DFT results

PBEsol ΔSCF on r2SCAN+rVV10 geometries predicts that a surface Mo atom (bonded to O and 10 Mo, and to O and C of the adsorbate; 1.1 Å below the adsorbate-free surface's top heavy atom) beside intact adsorbed Mo(CO)6 on half-monolayer (2×1) phase of O in triply coordinated sites on Mo(110) (coverage 0.89 per nm²) (remark: its lab check passed, but had no case like this; at best metastable, as a reacted form is lower) has a BE(Mo 3d5/2) relative to the Fermi edge with single-line experimental calibration of 228.23 eV and a Mo 3d5/2 binding energy shift relative to the substrate peak of 0.34 eV.